First-principles data

MACE-MPA-0 (machine-learned potential) run on orthorhombic Mg2ScIn3 (Cmmm, No. 65) finished: ΔEf = -0.2 eV/atom
LDA run on trigonal Ca2MnI6 (P-31m, No. 162) finished: ΔEf = -1.5 eV/atom
GGA-PBEsol run on hexagonal Al2MoC2 (P-6m2, No. 187) finished: ΔEf = 0.2 eV/atom
PET-OMAD-S (machine-learned potential) run on orthorhombic MgYAu2 (Amm2, No. 38) finished: ΔEf = -0.7 eV/atom
GGA-PBEsol run on tetragonal Zr2NiAu3 (P4mm, No. 99) finished: ΔEf = -0.6 eV/atom
HSE run on rhombohedral SrBi2TiO6 (R3, No. 146) (remark: doubtful: it includes the strain energy of another functional's geometry) finished: ΔEf = -2.1 eV/atom
RPA@r2SCAN run on Ti2Pt3Rh3 (R-3m) finished: ΔEf = -0.8 eV/atom
LDA run on tetragonal ordered Ta0.5Nb0.5Zn3 (P4/mmm, No. 123) (remark: doubtful: it includes the strain energy of another functional's geometry) finished: ΔEf = -0.1 eV/atom
r²SCAN run on tetragonal Fe2PtNi9 (P4/mmm, No. 123) (remark: doubtful: it includes the strain energy of another functional's geometry) finished: ΔEf = -0.1 eV/atom
r²SCAN run on cubic TiMn4In (F-43m, No. 216) (remark: doubtful) finished: ΔEf = 0.0 eV/atom
AM05 run on tetragonal AgMnAuAsTe4 (I-4, No. 82) (remark: doubtful: it includes the strain energy of another functional's geometry) finished: ΔEf = 0.1 eV/atom
GGA-PBEsol run on orthorhombic ordered Cr2Al0.5Ga0.5 (Cmmm, No. 65) finished: ΔEf = -0.1 eV/atom
HSE run on monoclinic AuSbTe (C2/m, No. 12) (remark: doubtful: it includes the strain energy of another functional's geometry) finished: ΔEf = -0.1 eV/atom
r²SCAN run on cubic Rb2InBiBr6 (Fm-3m, No. 225) finished: ΔEf = -1.4 eV/atom
r²SCAN run on trigonal ordered Sn0.0625Ge0.8125Si0.125 (P3m1, No. 156) finished: ΔEf = 0.0 eV/atom
GGA-PBEsol run on orthorhombic ordered ScTa0.5Nb0.5O4 (Pnc2, No. 30) finished: ΔEf = -3.2 eV/atom